1. Ba1 Ge1 O4 Pb1 [P212121]: HSE calculated direct band gap 4.81 eV, calculated fundamental gap including spin–orbit effects 4.42 eV
2. Ca1 Hf1 La2 O6 [R-3]: HSE calculated direct band gap 6.13 eV, crystal density 6.64 g/cm^3, E_hull (compound itself excluded from the hull) 43 meV per atom
3. Cu3 K1 Te2 [C2/m]: HSE calculated direct band gap 1.14 eV, calculated fundamental gap including spin–orbit effects 1.02 eV
4. perovskite Mn2CrSbO6: r²SCAN+U calculated direct band gap 2.56 eV
5. RbSr2As5 [Cmc21]: HSE calculated direct band gap 1.26 eV, calculated fundamental gap including spin–orbit effects 1.03 eV
6. Ag1 Ga1 Mg1 Te3 [C222]: HSE calculated direct band gap 1.30 eV
7. Ga4 O8 Ti1 [C2/m]: HSE calculated direct band gap 4.27 eV
8. As2 Ca4 S1 [Fd-3m]: HSE calculated direct band gap 1.48 eV, calculated fundamental gap including spin–orbit effects 1.43 eV
9. MgInGaTe4 [I-4]: HSE calculated direct band gap 2.15 eV, calculated fundamental gap including spin–orbit effects 1.84 eV, crystal density 5.00 g/cm^3, E_hull (compound itself excluded from the hull) 0 meV per atom
10. Sn1 Te1 [F-43m]: HSEsol calculated direct band gap 1.05 eV, crystal density 4.58 g/cm^3; vs experiment: Sn1 Te1 (NaCl type, Fm-3m): band gap 0.18 eV (300 K); Sn1 Te1 (β, cubic, Fm-3m): density 6.445 g/cm³
11. C6H9AsO6 [R3c]: r²SCAN calculated direct band gap 5.25 eV, calculated fundamental gap including spin–orbit effects 5.14 eV
12. Li2 Si1 Sr1 Te4 [I-42m]: HSE06+D3 calculated direct band gap 1.11 eV, calculated fundamental gap including spin–orbit effects 1.09 eV, crystal density 4.80 g/cm^3, E_hull (compound itself excluded from the hull) 0 meV per atom